Q: What does r²SCAN give for orthorhombic TiMo3 [Immm]?
A: The density of states N(E) averaged over approximately EF ± 0.2 eV is 0.687 states/eV per atom.

Task: estimate the vdW-DF-C09 result for monoclinic TiPtTe4 [P2/m].
Answer: density of states N(E) averaged over approximately EF ± 0.2 eV 0.601 states/eV per atom

Q: What does GGA-PBEsol give for tetragonal Lu2InGa [P4/mmm] (remark: doubtful)?
A: The density of states N(E) averaged over approximately EF ± 0.2 eV is 0.584 states/eV per atom and the mean carrier speed at the Fermi energy is 4.397 10⁵ m/s.

Task: estimate the GGA-PBEsol result for orthorhombic U2CoPtGe [Pmc2_1].
Answer: density of states N(E) averaged over approximately EF ± 0.2 eV 1.560 states/eV per atom, spin polarisation of the electronic states near the Fermi level 9.67 % and highest spin moment of any atom 0.661 μ_B

Task: estimate the GGA-PBEsol result for Pt2AgCu2 [I4mm].
Answer: density of states N(E) averaged over approximately EF ± 0.2 eV 0.733 states/eV per atom

Q: What does OFR2 give for hexagonal Nb6FeSb2 [P-62m]?
A: The density of states N(E) averaged over approximately EF ± 0.2 eV is 0.714 states/eV per atom.

Task: estimate the LDA result for cubic AuBiF6 [Fm-3m].
Answer: density of states N(E) averaged over approximately EF ± 0.2 eV 0.427 states/eV per atom

Q: What does GGA-PBEsol give for orthorhombic CoPt3Ni2Si3 [Imm2] (uniaxially strained by +0.5% along [001])?
A: The density of states N(E) averaged over approximately EF ± 0.2 eV is 0.699 states/eV per atom, the energy relative to the unstrained structure is 0.240 meV atom⁻¹ and the uniaxial stress (+ tensile, − compressive) is 0.961 GPa.

Task: estimate the SCAN result for Ge2S3Te [P3m1].
Answer: density of states N(E) averaged over approximately EF ± 0.2 eV 0.339 states/eV per atom

Task: estimate the rev-vdW-DF2 result for monoclinic Cu2V2Se3S3 [Pm] (uniaxially strained by -1.5% along [001]).
Answer: density of states N(E) averaged over approximately EF ± 0.2 eV 0.578 states/eV per atom, energy relative to the unstrained structure 1.283 meV atom⁻¹ and uniaxial stress (+ tensile, − compressive) -1.540 GPa

Q: What does OFR2 give for tetragonal CoNiAs [P4/nmm]?
A: The density of states N(E) averaged over approximately EF ± 0.2 eV is 0.332 states/eV per atom and the ΔE relative to P-62m is -76.09 meV atom⁻¹.

Q: What does r²SCAN give for orthorhombic TiCuGa2 [Cmcm] (cell parameters taken from ScCuGa2)?
A: The density of states N(E) averaged over approximately EF ± 0.2 eV is 0.646 states/eV per atom, the Hill shear modulus is 40.00 GPa, the E_Hill is 103.9 GPa, the isotropic Poisson ratio (VRH) is 0.299, the isotropic aggregate VP is 4.610 km/s and the transverse elastic wave velocity in the polycrystal is 2.469 km/s.

Q: What does BEEF-vdW give for tetragonal Y4Sc3 [I4/mmm]?
A: The density of states N(E) averaged over approximately EF ± 0.2 eV is 1.810 states/eV per atom.

Task: estimate the GGA-PBEsol result for orthorhombic Sc2MnCuSi4 [Amm2] ((001) in-plane biaxial strain of +1.2%).
Answer: density of states N(E) averaged over approximately EF ± 0.2 eV 0.482 states/eV per atom, energy relative to the unstrained structure 3.941 meV atom⁻¹ and average in-plane stress (σxx + σyy)/2 (tensile > 0) 3.846 GPa

Q: What does SCAN give for Ag2CuIn [P4/mmm]?
A: The density of states N(E) averaged over approximately EF ± 0.2 eV is 0.281 states/eV per atom.

Q: What does mBEEF give for trigonal RuRh2Al3 [P-3m1] (cell parameters taken from RuNi2Al3)?
A: The density of states N(E) averaged over approximately EF ± 0.2 eV is 0.170 states/eV per atom.

Q: What does r²SCAN give for tetragonal Ba2TaO4 [I4/mmm] (uniaxially strained by +0.8% along [001])?
A: The density of states N(E) averaged over approximately EF ± 0.2 eV is 0.306 states/eV per atom, the energy relative to the unstrained structure is 0.593 meV atom⁻¹ and the uniaxial stress (+ tensile, − compressive) is 1.301 GPa.

Task: estimate the rMS-RPBEl result for Fe2Pt3Ni2 [Cm] (-3% biaxial strain in the (010) plane, other dimensions held).
Answer: density of states N(E) averaged over approximately EF ± 0.2 eV 0.835 states/eV per atom, spin polarisation of the electronic states near the Fermi level -42.78 % and highest spin moment of any atom 2.962 μ_B

Q: What does PBEsol+SOC give for trigonal NbCr3Al2C2 [P3m1] ((0001) in-plane biaxial strain of -2%) (remark: doubtful: the average over energy may be far from the value at the Fermi level itself, and can even change the other way)?
A: The density of states N(E) averaged over approximately EF ± 0.2 eV is 0.697 states/eV per atom.

Q: What does r²SCAN give for tetragonal Pt5Sn2 [P4/mmm] (uniaxially strained by +2% along [110])?
A: The density of states N(E) averaged over approximately EF ± 0.2 eV is 0.198 states/eV per atom, the energy relative to the unstrained structure is 3.932 meV atom⁻¹ and the uniaxial stress (+ tensile, − compressive) is 3.253 GPa.

Q: What does LDA give for VGe2 [P6222]?
A: The density of states N(E) averaged over approximately EF ± 0.2 eV is 0.628 states/eV per atom and the total energy with respect to the MoSi2 structure type is -45.14 meV atom⁻¹.

Task: estimate the r²SCAN result for hexagonal Sc3CoGa3Ge2 [P-62m] (uniaxially strained by -1.5% along [1-100]).
Answer: density of states N(E) averaged over approximately EF ± 0.2 eV 0.281 states/eV per atom, energy relative to the unstrained structure 1.990 meV atom⁻¹ and uniaxial stress (+ tensile, − compressive) -2.556 GPa

Q: What does r²SCAN give for tetragonal Zr2PdNi3In2 [P-4m2]?
A: The density of states N(E) averaged over approximately EF ± 0.2 eV is 0.716 states/eV per atom, the Hill shear modulus is 50.87 GPa, the E_Hill is 137.3 GPa, the single-crystal elastic constant C11 is 230.1 GPa, the single-crystal elastic constant C12 is 95.00 GPa and the single-crystal elastic constant C13 is 130.7 GPa.

Q: What does r²SCAN give for orthorhombic Ni2Pd2Cu [Cmcm]?
A: The density of states N(E) averaged over approximately EF ± 0.2 eV is 1.006 states/eV per atom, the spin polarisation of the electronic states near the Fermi level is -72.74 % and the highest spin moment of any atom is 0.957 μ_B.